DFT results

Q: What does r2SCAN+rVV10 give for the reaction B-O + H2 → B-H + H-O of one molecule with one B-O bond in borosilicate glass with an atomic ratio B:Si = 4:15 (modeled as Si30B8O72) (in the product formed at one bond taken as typical, 1.36 Å long, attacked B 3-fold coordinated by O, leaving O attached to 1 B and 1 Si at 125° from the bond) (remark: the glass is a bond-switching model; the attacked bond doesn't fully break)?
A: The Bader charge of the attacked B is 2.27 e, the Bader charge of the leaving O is -1.49 e, the Bader charge of the molecule's attacking H is -0.64 e and the Bader charge of the transferred H is 0.68 e.

Q: What does r2SCAN+rVV10 give for the reaction B-N + HBr → B-Br + H-N of one molecule with one B-N bond in amorphous sp²-bonded BN (at one 1.45 Å bond picked for a low transition state, with the attacked B bonded to 3 N, and the leaving N to 3 B at angles of 112° and 115° to the bond, before the molecule comes) (remark: the glass is a bond-switching model)?
A: The Bader charge of the attacked B is 2.26 e and the Bader charge of the leaving N is -2.27 e.